## ordered Hf0.6Zr0.4Se2 [P-3m1], under biaxial strain of +1% in the (0001) plane
HSE06@PBE results
calculated smallest direct gap: 1.951 eV

## SnSi11 [R3]
DFT (r2SCAN) results
calculated smallest direct gap: 1.134 eV